r2SCAN ΔSCF on r2SCAN+rVV10 geometries predicts that a surface Zr atom (bonded to 6 O, and to N of the adsorbate; 0.9 Å below the adsorbate-free surface's top heavy atom) beside intact adsorbed trisilylamine on clean (-111)-oriented monoclinic ZrO2 surface (coverage = 0.75/nm2) (remark: its lab check passed, but had no case like this; its calibration, in a metal, may not carry over; at best metastable, as a reacted form is lower; less sure for a transition metal in a compound) has a Zr 3d5/2 binding energy (referenced to the vacuum level of the adsorbate-free surface, calibrated to one measured line) of 186.66 eV.